Simulation summary

r2SCAN predicts that Zn2PtNi (P4/mmm) has a V/N of 13.0 Å3/atom. r2SCAN predicts that PdRhMn2 (Fm-3m) has a V/N of 14.5 Å3/atom.